Simulation summary

According to GGA-PBEsol, ZrMg2Ga in I4/mmm (on the lattice of ZrIn2Ga) has a density of states within about 0.2 eV of the Fermi level of 1.045 states/eV per atom and a mean Fermi velocity of 3.173 10⁵ m/s. At the PET-MAD-S 1.6 (machine-learned potential) level, Ti3Mo3Ge2Si in P-62m shows a lowest optical phonon at the zone centre (negative if imaginary) of 122.7 cm⁻¹. At the WC level, FeB-type TiSi in Pnma (+1% biaxial strain in the (001) plane) shows a density of states within about 0.2 eV of the Fermi level of 0.312 states/eV per atom. According to r²SCAN, TiRuTe in F-43m has a density of 8.069 g/cm³, a mean distance to the nearest neighbour of 2.644 Å, a lattice constant a of 6.106 Å and a mean distance from the Ti site to its 4 nearest neighbours of 2.644 Å.